Computed values

## RuCo5Cu2 [Immm], +4.5% shear strain between [001] and [100]
OFR2 results
magnetic moment per atom: 1.20 μB per atom

## nickel perrhenate [P3̄, #147], all spins aligned parallel
r²SCAN+rVV10 results
magnetic moment per atom: 0.18 μB per atom